Simulation summary

## WNbCr2N4 (space group P3m1)
PET-OMat-S (machine-learned potential) results
lowest optical phonon at the zone centre (negative if imaginary): 39.03 cm⁻¹

## Mg4Pt2PdAu (space group R-3m)
DFT (PBEsol) results
lowest optical phonon at the zone centre (negative if imaginary): 68.16 cm⁻¹

## lithium metatantalate (LiTaO3) (space group Cmcm)
DFT (PBEsol) results
lowest optical phonon at the zone centre (negative if imaginary): 66.26 cm⁻¹
mean electronic relative permittivity: 3.263
long-wavelength refractive index (mean over directions): 1.806
observed: LiTaO3 (R3c): electronic permittivity 4.527 (single crystal, along c, 300 K, polarized infrared reflectivity), refractive index 2.175 (single crystal, at 589 nm)

## Pt7Mo (space group P-6m2)
SevenNet-l3i5 (machine-learned potential) results
lowest optical phonon at the zone centre (negative if imaginary): 65.09 cm⁻¹

## Si3As4 (space group P-43m), -4.5% uniaxial strain along [111]
DFT (r2SCAN) results
lowest optical phonon at the zone centre (negative if imaginary): 100.5 cm⁻¹

## C10H12N2O8S2 (space group P-1), at 0.5 GPa
rVV10 results
lowest optical phonon at the zone centre (negative if imaginary): 55.69 cm⁻¹

## ZnMgSe2 (space group P-6m2)
DFT (LDA) results
lowest optical phonon at the zone centre (negative if imaginary): -78.44 cm⁻¹

## Y2O3 (space group Pbca)
DFT (PBEsol) results
lowest optical phonon at the zone centre (negative if imaginary): 65.53 cm⁻¹
mean electronic relative permittivity: 4.305
long-wavelength refractive index (mean over directions): 2.075
observed: Y2O3 (Ia-3): electronic permittivity 3.64, refractive index 1.92 (at 589 nm)